{"compound": "Al5Ni2Ba (001) surface", "space_group": "Immm, #71", "system": "non-spin-polarized", "method": "r2SCAN meta-GGA", "specific surface energy [J/m^2]": 1.18}
{"compound": "In26BiN27", "space_group": "F-43m, #216", "method": "r2SCANh", "mass density [g/cm3]": 7.03, "ΔE vs. competing phases [meV/atom]": 59}
{"compound": "Zr5Mg2O12 (112) surface", "space_group": "P-1, #2", "method": "r2SCAN meta-GGA", "specific surface energy [J/m^2]": 0.94}
{"compound": "alpha-W2ZrO8", "system": "Sn substitutional on Zr", "method": "r2SCAN, against HSE06's band edges", "donor ionization energy [eV]": 4.06, "energy of the defect's acceptor level (E_VBM = 0) [eV]": 4.47, "trap depth of the deepest defect level, relative to the nearest band edge [eV]": 1.12}
{"compound": "diopside (MgCaSi2O6)", "method": "HSE06 hybrid DFT", "electron Fermi-surface complexity factor calculated with the HSE06 hybrid functional": 1, "minimum eigenvalue of the electron effective mass tensor at the HSE06 level [mₑ]": 0.42, "me* (HSE06, heaviest direction) [mₑ]": 0.48, "minimum same-k energy spacing from the lowest conduction band to the next near the conduction band minimum in HSE06 [eV]": 1.93, "assured Nv*K* for electrons (HSE06)": 1, "assured electron density-of-states effective mass (HSE06) [mₑ]": 0.44}
{"compound": "C6H18B10O2", "space_group": "P-1, #2", "method": "GW (G0W0@r2SCAN)", "calculated E_gap [eV]": 8.38}
{"compound": "GaTaRh2", "space_group": "I4/mmm, #139", "method": "r2SCAN meta-GGA", "mass density [g/cm3]": 12.93, "ΔE vs. competing phases [meV/atom]": -49, "crystal binding energy relative to isolated atoms [eV per atom]": 6.11, "density of states at the Fermi level [per eV per atom]": 0.28}
{"compound": "AlCo4Fe", "space_group": "P3m1, #156", "method": "r2SCAN meta-GGA", "G [GPa]": 107, "Young modulus [GPa]": 269}
{"compound": "MoSb3C8N8H20F24", "space_group": "P1, #1", "method": "HSE06 hybrid DFT", "calculated smallest direct gap [eV]": 2.31}
{"compound": "Ga2GeO5", "space_group": "Pnnm, #58", "method": "r2SCAN meta-GGA", "G [GPa]": 63, "Young modulus [GPa]": 163}
{"compound": "MgDy2Si2 (110) surface", "space_group": "P4/mbm, #127", "method": "r2SCAN meta-GGA", "specific surface energy [J/m^2]": 1.49}
{"compound": "PtLuP", "space_group": "P-6m2, #187", "method": "r2SCAN meta-GGA", "G [GPa]": 48, "Young modulus [GPa]": 130}
{"compound": "Al5Ir2Sr", "space_group": "Immm, #71", "method": "r2SCAN meta-GGA", "√⟨v_F²⟩ [10⁵ m/s]": 6.20, "ħω_p,a [eV]": 5.61, "plasma frequency along the b axis [eV]": 4.05, "ωp,c [eV]": 4.17}
{"compound": "TaZr5Si4 (120) surface", "space_group": "P4/m, #83", "method": "r2SCAN meta-GGA", "workfunction [eV]": 4.18}
{"compound": "zinc-blende CuCl", "method": "r2SCAN+rVV10", "magnetization M [Bohr magnetons per atom]": 0.00}
{"compound": "Li2O", "space_group": "P4_2/mnm, #136", "experiment": "Li2O (Fm-3m): formation enthalpy = -596 kJ/mol, or -2.06 eV/atom (298 K)", "method": "r2SCAN meta-GGA", "heat of formation [eV per atom]": -1.91}